DFT results

Ga₃Ba/a-HfO₂ was studied in r2SCAN meta-GGA (remark: a learned potential made the glass; this method failed a lab check: effective work function on HfO₂), where its effective work function equals 3.28 eV.

Co₃Fe/a-ZrO₂ was studied in r2SCAN meta-GGA (remark: a learned potential made the glass; this method failed a lab check: effective work function on HfO₂), where its effective work function equals 4.29 eV.

Within r2SCAN meta-GGA, V₃Sc/a-Al₂O₃ (remark: a learned potential made the glass; this method failed a lab check: effective work function on HfO₂) is found to have an effective work function of 3.52 eV.

Within r2SCAN meta-GGA, MnZr on amorphous Al2O3 (remark: a learned potential made the glass; this method failed a lab check: effective work function on HfO₂) is found to have an effective work function of 3.60 eV.

Within r2SCAN meta-GGA, ReRh/a-Al₂O₃ (remark: a learned potential made the glass; this method failed a lab check: effective work function on HfO₂) is found to have an effective work function of 4.63 eV.

LuMo/a-HfO₂ was studied in r2SCAN meta-GGA (remark: a learned potential made the glass; this method failed a lab check: effective work function on HfO₂), where its effective work function equals 3.40 eV.

Within r2SCAN meta-GGA, Hf₃Sc/a-ZrO₂ (remark: a learned potential made the glass; this method failed a lab check: effective work function on HfO₂) is found to have an effective work function of 3.64 eV.

Ru₃Ag/a-SiO₂ was studied in r2SCAN meta-GGA (remark: a learned potential made the glass), where its effective work function equals 3.98 eV, its work function of the parted electrode equals 4.14 eV and its unrelaxed work of separation equals 0.391 J/m².